formula; space group; system; method; remark; result
V4CP2N; P-3m1; -; GGA-PBEsol; -; density of states within about 0.4 eV of the Fermi energy 0.612 states/eV per atom
Ta5In; C2/m; Ta-site Mo (site 1 of 3), 1 in 20; r2SCAN+SOC; -; density of states within about 0.4 eV of the Fermi energy 0.819 states/eV per atom
TaMo2RuGe8; Pm; neutral Ge vacancy (site 6 of 8), 24-atom cell; r2SCAN+rVV10; -; density of states within about 0.4 eV of the Fermi energy 0.381 states/eV per atom
NbCrCo; Amm2; neutral Cr-site vacancy (site 2 of 3), 36-atom cell; HSE; -; density of states within about 0.4 eV of the Fermi energy 0.785 states/eV per atom
Mg2Ir3Zn3; Amm2; neutral N interstitial, 24-atom cell; r2SCAN+SOC; -; density of states within about 0.4 eV of the Fermi energy 0.471 states/eV per atom
Sr2Pd6Sn; C2/m; -; GGA-PBEsol; -; "density of states within about 0.4 eV of the Fermi energy 0.364 states/eV per atom; isotropic shear modulus μ (Hill approximation) 34.62 GPa; modulus of elasticity (Hill average) 93.37 GPa; Poisson's ratio (Hill) 0.348; longitudinal wave velocity of the polycrystalline aggregate 4.116 km s⁻¹; shear sound speed (polycrystalline) 1.985 km s⁻¹"
Ti3Ta3C4Si2; P-3m1; neutral N interstitial, 48-atom cell; r2SCAN+rVV10; -; density of states within about 0.4 eV of the Fermi energy 0.312 states/eV per atom
Ga3Al2P2Sb3; R3m; neutral Ga antisite on the Al site (next to 3 P and 1 Sb), 30-atom cell; HSE; doubtful: the average over energy may be far from the value at the Fermi level itself, and can even change the other way; density of states within about 0.4 eV of the Fermi energy 0.020 states/eV per atom